First-principles data

Ca2ClN (space group R-3m, No. 166), ε = -3% along [0001], all other strain components zero
functional: PET-OMAD-S (machine-learned potential)
energy relative to the unstrained cell: 5.764 meV/atom
uniaxial stress, positive in tension: -3.342 GPa

Al2PSb (space group R3m, No. 160), [1-100]–[11-20] shear strain: +2.4%
functional: PBE
lowest optical phonon at the zone centre (negative if imaginary): 72.93 cm⁻¹

CHfN4Zr4 (space group R3m, No. 160), (0001)-plane biaxial strain: -1.5%
functional: PBE
volume: 12 Å³ per atom

Cl2InS2Y, 2D sheet
functional: HSE06@PBE
remark: doubtful
ionization energy: 7.8 eV

AsCrCuI (space group R3m, No. 160), (0001)-plane biaxial strain: +2%
functional: PBE
magnetic moment: 0.8 μB per atom

GeSi2Sn (space group Pmm2, No. 25)
functional: PET-MAD-S 1.6 (machine-learned potential)
volume: 24 Å³ per atom

CdI2, 2D sheet
functional: GLLB-SC
electron effective mass: 0.49 electron masses

TiO2 (space group P3121), -2% biaxial strain in the (0001) plane
functional: Buckingham (force field)
remark: doubtful
energy relative to the unstrained cell: 1.961 meV/atom
mean in-plane stress, positive in tension: -0.731 GPa

K6O7TiV (space group Pc, No. 7)
functional: PBE+U
lattice constant a: 6.650 Å
lattice constant b: 9.291 Å
lattice constant c: 11.50 Å
β of the conventional cell: 123.5 °

AuPd4 (space group R-3m)
functional: PET-OMAD-S (machine-learned potential)
elastic constant C44: 33.65 GPa
Poisson's ratio (Hill average): 0.406
longitudinal speed of sound in a polycrystal: 4.122 km/s
transverse speed of sound in a polycrystal: 1.641 km/s
elastic Debye temperature: 224.3 K

Mg3O7Zn4 (space group Cm, No. 8), ordered, space group Cm, 43% unlike pairs
functional: r2SCAN
calculated smallest direct gap: 2.032 eV

GeSi4C5 (space group I-4m2)
functional: PBE
bulk modulus: 205 GPa

ScTaVZr (space group Pmm2, No. 25), (001)-plane biaxial strain: +2.25%, cell clamped out of plane
functional: PBEsol
density of states within about 0.2 eV of the Fermi level: 1.143 states/eV per atom
mean Fermi velocity: 2.951 10⁵ m/s
energy relative to the unstrained cell: 15.20 meV/atom
mean in-plane stress, positive in tension: 5.709 GPa

C3HfTi2 (space group C2/m, No. 12)
functional: PBE
volume: 11 Å³ per atom

zinc-blende GaN (space group F-43m), at 1.5 GPa
functional: r²SCAN+rVV10
calculated band gap: 2.2 eV
experiment: GaN (zincblende, F-43m) at ambient pressure: band gap = 3.3 eV (low temperature)

HfS8Ti2Zr (space group P3m1, No. 156)
functional: PET-MAD-S 1.6+D3(BJ) (machine-learned potential)
shear modulus (Hill average): 26.85 GPa
Young's modulus (Hill average): 66.17 GPa
elastic constant C11: 139.5 GPa
elastic constant C12: 27.07 GPa
elastic constant C13: 11.76 GPa
elastic constant C33: 46.09 GPa

K6O7Si2 (space group P21/c, No. 14)
functional: r2SCAN
lattice constant a: 6.436 Å
lattice constant b: 8.871 Å
lattice constant c: 10.85 Å
density: 2.631 g/cm³
mean distance to the nearest neighbour: 2.057 Å
β of the conventional cell: 124.9 °

BrI2Na3 (space group P-3m1, No. 164), (0001)-plane biaxial strain: +3%, cell clamped out of plane
functional: PET-OMAD-S (machine-learned potential)
energy relative to the unstrained cell: 6.168 meV/atom
mean in-plane stress, positive in tension: 1.016 GPa

PbS4Si (space group I-4, No. 82), at 1.5 GPa
functional: rev-vdW-DF2
calculated band gap: 0.5 eV

CuFeRh2F12 (space group P-1)
functional: PBEsol
volume: 12 Å³ per atom

ZB InP
functional: LAK
bulk modulus: 68 GPa
experiment: bulk modulus = 71.1 GPa (zincblende, 300 K, derived from measured elastic constants, ultrasonic wave velocity)

GeO3Ti (space group R-3, No. 148)
functional: vdW-DF2
hole mass (harmonic mean over directions): 0.826 m_e

Cu3InO7Sr2 (space group Pmmm, No. 47), ε_[001] = +2%, uniaxial
functional: r2SCAN
density of states within about 0.4 eV of the Fermi level: 0.220 states/eV per atom

Mg3O4Zn (space group Pm-3m, No. 221), ε_[111] = -1.2%, uniaxial
functional: HSE06@PBE
calculated band gap: 4.3 eV

Au2CuIn3 (space group P3m1, No. 156)
functional: PBEsol
volume: 20 Å³ per atom

Hf3TiS8, sheet, -2% biaxial strain in its plane
functional: PBEsol
mean distance to the nearest neighbour: 2.465 Å
height between the outermost atoms: 3.019 Å
shortest distance from Hf to its first shell of neighbours: 2.484 Å
longest distance from Hf to its first shell of neighbours: 2.525 Å

Mo2Si6W (space group C222, No. 21), (010)-plane biaxial strain: +1.5%
functional: PBE
volume: 14 Å³ per atom

AsLiSe2 (space group P4/mmm, No. 123)
functional: PET-OMAD-S (machine-learned potential)
formation energy: -0.5 eV per atom

CaNi4O8 (space group R-3m)
functional: PBE
largest spin moment on one atom: 1.332 μB

Ge2BiSbTe5 (space group P1)
functional: PET-MAD-S 1.6 (machine-learned potential)
volume: 33 Å³ per atom

B1 MgSe, (111)-plane biaxial strain: +1.2%
functional: PBE
energy relative to the unstrained cell: 2.329 meV/atom
mean in-plane stress, positive in tension: 1.472 GPa

CoPtSn4 (space group P4/mmm)
functional: RPBE
elastic constant C33: 156.7 GPa
elastic constant C44: 32.10 GPa
Poisson's ratio (Hill average): 0.325
longitudinal speed of sound in a polycrystal: 3.949 km/s
transverse speed of sound in a polycrystal: 2.012 km/s
elastic Debye temperature: 238.9 K